Crystal  Case  Method  Result
rock salt GaN with Be on 8.33% of the cation sites and Ge on 8.33% of the cation sites  stress-free, one quasi-random Ga40Be4Ge4N48 cell  r2SCAN+rVV10  N effective coordination number 5.3; mean interatomic distance from N to its bonded neighbors 2.053 Å
antipolar orthorhombic (Pbca) Hf0.5Zr0.5O2 with N on 3.12% of the anion sites and F on 3.12% of the anion sites  unstressed, disorder represented by a single Hf₁₆Zr₁₆O₆₀N₂F₂ quasirandom cell  r2SCAN+rVV10  N effective coordination number 4.0; mean interatomic distance from N to its bonded neighbors 2.121 Å; F effective coordination number 2.9; mean interatomic distance from F to its bonded neighbors 2.248 Å
layered hexagonal GaN alloyed with Ca and Sn (4.17% and 4.17% of the cation sublattice, respectively), flat layers imposed  unstressed, disorder represented by a single Ga₄₄Ca₂Sn₂N₄₈ quasirandom cell  r2SCAN+rVV10  N effective coordination number 3.5; mean interatomic distance from N to its bonded neighbors 1.957 Å
layered hexagonal AlN alloyed with Mg and Si (8.33% and 8.33% of the cation sublattice, respectively), flat layers imposed  Al₄₀Mg₄Si₄N₄₈ SQS supercell, one configuration, coherent with wurtzite (0001) at -3% biaxial strain  r2SCAN+rVV10  N effective coordination number 3.2; mean interatomic distance from N to its bonded neighbors 1.762 Å
Be+Si co-substituted rocksalt GaN (cation-site fractions: 8.33% Be, 8.33% Si)  unstressed, disorder represented by a single Ga₄₀Be₄Si₄N₄₈ quasirandom cell  r2SCAN+rVV10  N effective coordination number 5.2; mean interatomic distance from N to its bonded neighbors 2.034 Å